Computed values

With r²SCAN, we obtain for Pb3STe2 in Immm, #71 a hole mass (harmonic mean over directions) of 0.138 m_e.
With r²SCAN, we obtain for vacancy-ordered double perovskite Rb2SeBr6 in Fm-3m, #225 (+2.4% uniaxial strain along [111]) (remark: doubtful) a hole mass (harmonic mean over directions) of 1.152 m_e.
Calculations on carbon ditelluride (CTe2) in Pbcn, #60 (at 0.5 GPa) with TASK yield a hole mass (harmonic mean over directions) of 0.436 m_e.
Calculations on cubic silver tantalate (on the lattice of KTaO3) with SCAN+rVV10 yield a hole mass (harmonic mean over directions) of 1.626 m_e.
With rVV10, we obtain for C13H10N4Te5 in C2 (+0.75% biaxial strain in the (010) plane) a hole mass (harmonic mean over directions) of 1.101 m_e, an energy relative to the unstrained cell of 0.174 meV/atom and a mean in-plane stress, positive in tension of 0.238 GPa.
With GGA-PBEsol, we obtain for Mg2Ta2O7 in C2/m, #12 a hole mass (harmonic mean over directions) of 1.586 m_e and a median energy of the optical transitions of 8.375 eV.
With GLLB-SC, we obtain for Cs3Rb2CuBiSb in R3m, #160 (at 6 GPa) a hole mass (harmonic mean over directions) of 1.071 m_e.
Calculations on YScGaN3 in Imm2, #44 with LDA (VWN) yield a hole mass (harmonic mean over directions) of 0.455 m_e.
With r2SCAN+rVV10, we obtain for MnCoF6 in R-3 (remark: doubtful) a hole mass (harmonic mean over directions) of 3.248 m_e.
With GGA-PBEsol, we obtain for Rb2SeI6 in Fm-3m, #225 (remark: doubtful) a hole mass (harmonic mean over directions) of 0.701 m_e.
With r2SCAN+D3(BJ), we obtain for ordered Hf0.75Zr0.25S1.75Se0.25 in P3m1, #156 a hole mass (harmonic mean over directions) of 0.333 m_e and a median energy of the optical transitions of 4.708 eV.
Calculations on AgBGeO4 in I-4, #82 with r²SCAN (remark: doubtful) yield a hole mass (harmonic mean over directions) of 3.284 m_e.
Calculations on ordered Cs0.5K0.5TlSe2 in I4, #79 with r²SCAN yield a hole mass (harmonic mean over directions) of 0.710 m_e and an energy relative to the I422 order with 100% unlike pairs of -2.746 meV/atom.
With r2SCAN+D3(BJ), we obtain for C4H10Se in P2_1, #4 (at 2 GPa) a hole mass (harmonic mean over directions) of 3.154 m_e.
Calculations on C2I4O2Pt2 in C2/c, #15 (-1.5% biaxial strain in the (001) plane) with HSE06+D3(BJ) (remark: doubtful) yield a hole mass (harmonic mean over directions) of 1.963 m_e.
With optB88-vdW, we obtain for CoAlCl6 in C2/c, #15 (remark: doubtful) a hole mass (harmonic mean over directions) of 8.206 m_e.
Calculations on C14H12N2S4 in P-1 with rVV10 (remark: doubtful: the cell isn't fully relaxed) yield a hole mass (harmonic mean over directions) of 4.287 m_e.
Calculations on BaCaNH in P6_3mc, #186 (+1.2% uniaxial strain along [0001]) with r²SCAN (remark: doubtful) yield a hole mass (harmonic mean over directions) of 1.899 m_e.
With GGA-PBEsol, we obtain for MgIn2Se4 in P-42m a hole mass (harmonic mean over directions) of 0.344 m_e.
With r²SCAN, we obtain for Zn6S2Te3Se in P1 (at 4 GPa) a hole mass (harmonic mean over directions) of 0.339 m_e.
Calculations on ordered Ca2NCl0.5I0.5 in R-3m, #166 with r²SCAN yield a hole mass (harmonic mean over directions) of 0.825 m_e.
Calculations on Li2InICl2 in I-42m, #121 with rMS-RPBEl yield a hole mass (harmonic mean over directions) of 1.289 m_e.
Calculations on Ga4Se3S in Cm (+0.75% shear strain between [010] and [100]) with rev-vdW-DF2 yield a hole mass (harmonic mean over directions) of 0.246 m_e, an energy relative to the unstrained cell of 0.048 meV/atom and a shear stress of 0.086 GPa.
Calculations on LiLuS2 in R-3m, #166 (-4.5% biaxial strain in the (0001) plane) with DFT-LDA yield a hole mass (harmonic mean over directions) of 0.475 m_e, an energy relative to the unstrained cell of 40.58 meV/atom and a mean in-plane stress, positive in tension of -8.165 GPa.